HSE06 predicts that the (H_i + F_i) complex in alpha-calcium fluoride (lowest formation energy configuration for each q) (remark: not checked against measurements) has a relaxation volume in charge state 0 of 10.3 Å³, a biaxial strain coefficient of the formation energy, (001) plane, tensile strain positive, charge state q = 0 of -79 meV/%, a lowest slope of formation energy vs. tensile strain among defect orientations, uniaxial stress along [110], charge 0 of -36 meV/% and a rate of change of the formation energy with uniaxial-stress tensile strain along [110], q = 0, highest value over orientations of -5 meV/%.
PBEsol gives Mn_i in sinoite (disilicon dinitride oxide) (at the global minimum of its migration energy profile) (remark: not checked against measurements) a charge-state +2 relaxation volume, Fermi level pinned to the valence band edge of -12.4 Å³ and a defect relaxation volume in charge state +2 at E_F = E_CBM of 8.3 Å³.
r²SCAN predicts that the (N_O + F_O) complex in beta-gallium oxide [C2/m] (lowest formation energy configuration for each q) (remark: not checked against measurements) has a charge-state +1 relaxation volume, Fermi level pinned to the valence band edge of 3.3 Å³ and a defect relaxation volume in charge state +1 at E_F = E_CBM of 10.5 Å³.
DD-r2SCAN predicts that the (Cr_i + B_Si) complex in silicon (lowest formation energy configuration for each q) has a relaxation volume in charge state 0 of -8.8 Å³, a biaxial strain coefficient of the formation energy, (001) plane, tensile strain positive, charge state q = 0 of 69 meV/%, a lowest slope of formation energy vs. tensile strain among defect orientations, uniaxial stress along [110], charge 0 of 23 meV/% and a rate of change of the formation energy with uniaxial-stress tensile strain along [110], q = 0, highest value over orientations of 42 meV/%.
r²SCAN gives N on C's site in C [Fd-3m] (in its lowest form at each charge) a charge-state +1 relaxation volume, Fermi level pinned to the valence band edge of -0.2 Å³, a defect relaxation volume in charge state +1 at E_F = E_CBM of 0.7 Å³, a rate of change of the formation energy with equibiaxial tensile strain in (001), charge +1, Fermi level at the top of the valence band of 9 meV/% and a dE_f/dε (uniaxial stress ∥ [110], tensile ε > 0, q = +1, E_F = E_VBM) of 4 meV/%.
r²SCAN predicts that Si_i in ditantalum silicide [I4/mcm] (lowest-energy non-dumbbell interstitial found, in an open site) has a defect relaxation volume (96-site supercell) of 17.3 Å³ and a net atomic charge of interstitial Si from Bader analysis of -0.47 e.
HSE06 predicts that Cl on O's site next to interstitial O in monoclinic ZrO2 [P21/c] (in its lowest form at each charge) (remark: not checked against measurements) has a charge-state +1 relaxation volume, Fermi level pinned to the valence band edge of 6.6 Å³, a defect relaxation volume in charge state +1 at E_F = E_CBM of 6.0 Å³, a rate of change of the formation energy with equibiaxial tensile strain in (001), charge +1, Fermi level at the top of the valence band of -237 meV/% and a dE_f/dε (uniaxial stress ∥ [100], tensile ε > 0, q = +1, E_F = E_VBM) of 12 meV/%.
r²SCAN predicts that the (v_Zn + Na_Zn) complex in zinc oxide (at the global minimum of its migration energy profile) (remark: the pair may not be bound; a rival form or path lies close; an unsure charge correction; not checked against measurements) has a charge-state -3 relaxation volume, Fermi level pinned to the valence band edge of 5.9 Å³ and a defect relaxation volume in charge state -3 at E_F = E_CBM of 1.0 Å³.
DD-r2SCAN gives the (v_In + N_O) complex in IGZO [P2/m] (ordered cation distribution, stable (not metastable) configuration for each charge state) (remark: not checked against measurements) a relaxation volume in charge state 0 of 7.1 Å³.
PBEsol predicts that Fe_i in 3C-silicon carbide [F-43m] (at the global minimum of its migration energy profile) (remark: not checked against measurements) has a relaxation volume in charge state 0 of 8.9 Å³.
r²SCAN gives Ni_Si in nickel monosilicide [Pnma] a defect relaxation volume (96-site supercell) of -1.8 Å³ and a net atomic charge of antisite Ni from Bader analysis of -0.09 e.
HSE06 predicts that Ta_i in zinc-blende Si0.5Ge0.5 (alloy with ordered site occupancies, in the most stable geometry found along its diffusion pathway) (remark: not checked against measurements) has a relaxation volume in charge state 0 of 9.0 Å³.
DD-r2SCAN gives the (v_O + F_O) complex in polar orthorhombic hafnium oxide [Pca21] (lowest formation energy configuration for each q) (remark: not checked against measurements) a charge-state +1 relaxation volume, Fermi level pinned to the valence band edge of -1.6 Å³, a defect relaxation volume in charge state +1 at E_F = E_CBM of 0.2 Å³, a rate of change of the formation energy with equibiaxial tensile strain in (001), charge +1, Fermi level at the top of the valence band of 12 meV/% and a dE_f/dε (uniaxial stress ∥ [100], tensile ε > 0, q = +1, E_F = E_VBM) of -13 meV/%.
HSE06 predicts that Si on Hf's site next to a vacancy of O in HfZrO4 [Pc] (an ordered alloy, in its lowest form at each charge) (remark: not checked against measurements) has a charge-state +2 relaxation volume, Fermi level pinned to the valence band edge of -2.9 Å³, a defect relaxation volume in charge state +2 at E_F = E_CBM of 0.6 Å³, a rate of change of the formation energy with equibiaxial tensile strain in (001), charge +2, Fermi level at the top of the valence band of 54 meV/% and a dE_f/dε (uniaxial stress ∥ [100], tensile ε > 0, q = +2, E_F = E_VBM) of -36 meV/%.
HSE06 gives Au_i in gallium nitride (lowest formation energy configuration for each q) (remark: not checked against measurements) a charge-state +1 relaxation volume, Fermi level pinned to the valence band edge of 23.2 Å³, a defect relaxation volume in charge state +1 at E_F = E_CBM of 29.3 Å³, a rate of change of the formation energy with equibiaxial tensile strain in (001), charge +1, Fermi level at the top of the valence band of -396 meV/%, a minimum ∂E_form/∂ε over orientations, uniaxial tension along [100] with lateral relaxation, charge state +1, Fermi level at E_v of -163 meV/% and a max. dE_f/dε over orientations (uniaxial stress ∥ [100], tensile ε > 0, q = +1, E_F = E_VBM) of -78 meV/%.
r²SCAN predicts that the (v_O + F_O) complex in θ-alumina [C2/m] (lowest formation energy configuration for each q) (remark: not checked against measurements) has a relaxation volume in charge state 0 of 1.1 Å³.